Simulation summary

Meep, on r2SCAN+rVV10 with the gap of HSE06 run on Co2Si3Se3 [R-3] finished: wire grid's extinction ratio at 365 nm = 48.3 dB, wire grid's transmittance at 365 nm = 52 %
Meep, on r2SCAN with the gap of HSE06 run on TiRuIrAl [F-43m] finished: wire grid's extinction ratio at 365 nm = 51.8 dB, wire grid's transmittance at 365 nm = 53 %